First-principles data

Calculations on CoAuCuBi3 (P-3m1) (at 6 GPa) with mTASK yield an electronic density of states near the Fermi level (within about 0.4 eV) of 0.509 states/eV per atom.
With PBEsol, we obtain for Ti3MnPt12 (Im-3m) (on the lattice of MnCr3Pt12) an electronic density of states near the Fermi level (within about 0.4 eV) of 0.484 states/eV per atom, a spin polarization ratio near the Fermi energy of 13.19 %, a Voigt–Reuss–Hill shear modulus of 128.7 GPa, a VRH-averaged elastic modulus E of 336.4 GPa, an elastic tensor component C11 of 411.0 GPa and an elastic tensor component C12 of 231.4 GPa.